Simulation summary

With PBE0-D3(BJ)/SMD//B3LYP-D4, we obtain for Ge–H bond oxidation in Ge(GeH$_{3}$)$_{2}$F-H (germanium cluster model) by aqueous peracetic acid (PAA) (1 M etchant plus 3 more explicit water molecules, one-step oxidation channel, not the lowest channel identified) (remark: this method missed its lab check; ωB97M-V's barriers for Ge and SiGe are far above those from measured etch rates) a ΔG‡(25 °C, largest rise from reactants or any earlier minimum) of 96.4 kJ mol⁻¹.